Simulation summary

| Crystal | Symmetry | Method | Remark | Energy relative to the R-3m phase [meV/atom] |
|---|---|---|---|---|
| intermetallic SrIn | Pm-3m, cubic | DFT (LDA) | doubtful: it includes the strain energy of another functional's geometry | -104.7 |
| zirconium ditelluride (ZrTe<sub>2</sub>) | P6<sub>3</sub>/mmc, hexagonal | r2SCAN+D3(BJ) | - | 102.7 |